Simulation summary

NiAu₂As₂ (P2₁/c) by r²SCAN+rVV10 -> formation energy from the elements -0.10 eV/atom
SrMo₂O₄ (P1̄) by DFT-r2SCAN -> formation energy from the elements -2.32 eV/atom
Ni₂SbP (P6̄m2) by r²SCAN+rVV10 -> formation energy from the elements -0.26 eV/atom
MnCoSi₃ (P4̄c2) by DFT-r2SCAN -> formation energy from the elements -0.24 eV/atom
Zr₂GeO₆ (P1̄) by DFT-r2SCAN -> formation energy from the elements -3.08 eV/atom
Ta₃Te₅ (C2/m) by r²SCAN+rVV10 -> formation energy from the elements -0.41 eV/atom
CrSeBr (Pmmn) by r²SCAN+rVV10 -> formation energy from the elements -0.94 eV/atom
FeInHf₂O₆ (P6/mmm) by r²SCAN+U -> formation energy from the elements -2.58 eV/atom
Cs₂SbICl₅ (P4/mmm) by HSEsol -> formation energy from the elements -1.41 eV/atom
BaCoO2 (I-42d) by r²SCAN+U -> formation energy from the elements -2.01 eV/atom
Sn₂WO₇ (P2₁/c) by r²SCAN+rVV10 -> formation energy from the elements -2.04 eV/atom
CuFe(CO₃)₂ (P2₁/c) by r²SCAN+U+rVV10 -> formation energy from the elements -1.42 eV/atom